DFT results

r2SCAN run on amorphous InGaZnO4 with a low mass density of 5.24 g cm⁻³, Zn atom (bonded to 5 O; 3.95 Å from the defect) at an O vacancy holding one H (charge -1; as H on metal; the missing O was bonded to 2 In, 1 Ga and 1 Zn; nearest metals Zn at 1.8 Å, Ga at 1.9 Å, In at 2.0 Å, In at 2.6 Å and In at 3.8 Å) (remark: not checked against measurements; a learned potential made the glass; it may ionize in a larger cell; metals trap two of the electrons, and in HSE06 such forms are almost never as stable as charge +1; without the cell's charged background, about 0.2 eV higher per unit of positive charge; with the core hole its sign may differ) finished: initial-state Zn 1s core-level shift (CLS) from the mean Zn binding energy in the defect-free film = -0.39 eV, initial-state zinc 1s core-electron binding energy minus that of the same atom without the defect = -0.06 eV
transition-state theory on r2SCAN+rVV10 run on a-SiO2 with a surface OH coverage of 4.1 per nm², reaction [C4H12NSi]* + Ru(cymene)(chd) → [C4H12NSi]Ru(cymene)* + chd (Ru(cymene)(chd) = (1,3-cyclohexadiene)(p-cymene)ruthenium) at a full inhibitor layer of bis(dimethylamino)dimethylsilane (bound by SiMe2(NMe2)2 + H* → SiC4H12N* + C2H7N; 2.1 per nm²), at a gas pressure of 10 Pa, in a 1.45 nm² simulation cell (remark: not checked against measurements; no saddle was found; one patch of a glass that a learned potential made; the products lie above the transition state; the slab has a lower form; with estimated vibrations) finished: log10 of the fraction of impinging molecules that react at 250 °C = -29.6